Simulation summary

crystal	symmetry	system	expt.	method	result
tetragonal AGS	-	-	-	PBEsol on HSE06 bands + spin-orbit coupling	300 K electron mobility averaged over x, y and z 466.5 cm² V⁻¹ s⁻¹; basal-plane electron mobility at room temperature 466.1 cm² V⁻¹ s⁻¹; mobility of electrons parallel to the c axis at room temperature 467.2 cm² V⁻¹ s⁻¹; directionally averaged hole mobility at room temperature 34.46 cm² V⁻¹ s⁻¹; hole mobility in the ab plane at room temperature 27.36 cm² V⁻¹ s⁻¹; mobility of holes in the c direction at room temperature 48.66 cm² V⁻¹ s⁻¹
CdI2-type SiS2	P-3m1	-	-	PBEsol on HSE06 bands + spin-orbit coupling	300 K electron mobility averaged over x, y and z 95.62 cm² V⁻¹ s⁻¹; basal-plane electron mobility at room temperature 137.9 cm² V⁻¹ s⁻¹; mobility of electrons parallel to the c axis at room temperature 11.13 cm² V⁻¹ s⁻¹; directionally averaged hole mobility at room temperature 49.11 cm² V⁻¹ s⁻¹; hole mobility in the ab plane at room temperature 71.36 cm² V⁻¹ s⁻¹; mobility of holes in the c direction at room temperature 4.599 cm² V⁻¹ s⁻¹
InAlP2	P-4m2	+0.5% biaxial strain in the (110) plane	Al0.5In0.5P (alloy, F-43m): electron mobility 400 cm²/(V s) (1e+17 carriers per cm³, 300 K, n-type, Se-doped)	PBEsol on HSE06 bands + spin-orbit coupling	300 K electron mobility averaged over x, y and z 330.1 cm² V⁻¹ s⁻¹; average in-plane electron mobility at room temperature (strain plane) 404.2 cm² V⁻¹ s⁻¹; directionally averaged hole mobility at room temperature 214.9 cm² V⁻¹ s⁻¹; average hole drift mobility in the plane of strain at room temperature 200.0 cm² V⁻¹ s⁻¹; hole mobility perpendicular to the strained plane at room temperature 244.6 cm² V⁻¹ s⁻¹
cesium sodium lithium antimonide (CsNaLiSb)	R3m, #160	-	-	PBEsol on HSE06 bands + spin-orbit coupling	300 K electron mobility averaged over x, y and z 244.3 cm² V⁻¹ s⁻¹; basal-plane electron mobility at room temperature 250.3 cm² V⁻¹ s⁻¹; mobility of electrons parallel to the c axis at room temperature 232.3 cm² V⁻¹ s⁻¹; directionally averaged hole mobility at room temperature 30.61 cm² V⁻¹ s⁻¹; hole mobility in the ab plane at room temperature 44.44 cm² V⁻¹ s⁻¹; mobility of holes in the c direction at room temperature 2.937 cm² V⁻¹ s⁻¹